First-principles data

Task: estimate the r2SCAN+rVV10 result for CF<sub>2</sub> adsorbate on a fluorinated wurtzite-type ZnO(10-10) slab, 11.9 F atoms/nm² (coverage 0.75 × 10¹⁴ cm⁻², molecular state) (remark: the surface is metastable, as it has a lower form; at best metastable, as a reacted form is lower in r2SCAN+rVV10; a bond of the surface opens).
Answer: net Bader charge on the adsorbate 0.07 e and vacuum level shift on adsorption 0.08 eV

Q: What does r2SCAN+rVV10 give for polar orthorhombic (Pca21) HfO2 with Sc on 9.38% of the cation sites and P on 9.38% of the cation sites (stress-free, one quasi-random Hf26Sc3P3O64 cell)?
A: The mean Bader charge of Sc is 2.13 e, the mean Bader charge of Hf is 2.72 e, the mean Bader charge of P is 3.85 e and the mean Bader charge of O is -1.39 e.

Task: estimate the GGA-PBEsol result for Cl diffusing through the bulk of bcc Mo (remark: the same calculation in r2SCAN missed its lab check).
Answer: migration barrier of the Cl interstitial or interstitialcy 0.06 eV

Task: estimate the RPBE//rev-vdW-DF2 result for Cl/Pt(111) adlayer system with atomic Cl (periodic surface cell of 1.29 square nanometres).
Answer: mean formation energy per adsorbate (0.8 per nm², against Cl2(g)) -0.91 eV, mean formation energy per adsorbate (3.1 per nm², against Cl2(g)) -0.83 eV, mean formation energy per adsorbate (4.7 per nm², against Cl2(g)) -0.83 eV, mean formation energy per adsorbate (6.2 per nm², against Cl2(g)) -0.80 eV, mean formation energy per adsorbate (7.8 per nm², against Cl2(g)) -0.69 eV and mean formation energy per adsorbate (9.3 per nm², against Cl2(g)) -0.57 eV